Simulation summary

Task: estimate the r²SCAN+rVV10 result for Mo₃PN₄ in Pnma.
Answer: ΔEf -0.66 eV/atom

Task: estimate the r2SCAN meta-GGA result for Ti₂LiNaH₂F₁₂ in C2/c.
Answer: magnetic moment 0.00 Bohr magnetons per atom